Computed values

Calculations on OH adsorbed on hydroxylated hexagonal La2O3(0001), with 10.0 OH per nm² (molecular adsorption, coverage 0.83 nm⁻²) with r2SCAN+rVV10 (remark: one of several forms of this termination; the surface is metastable, as it has a lower form) yield a net QTAIM charge of the adsorbate of -0.77 e, a vacuum level shift upon adsorption of 0.40 eV and an absolute net spin population of the adsorbate from Hirshfeld analysis of 0.00 μB.
Calculations on the reaction SiI2N(C(CH3)(NCH3))(CH3)* → Me-amd* + SiI2* on Si-terminated NiSi2(111) (Me-amd: N,N'-dimethylacetamidinate) with harmonic transition-state theory on RPBE//rev-vdW-DF2 (remark: a reactant or product has no intact minimum) yield a log10 k_fwd (s⁻¹) at 200 °C of 6.9, a log10 k_fwd (s⁻¹) at 300 °C of 8.0 and a log10 k_fwd (s⁻¹) at 400 °C of 8.7.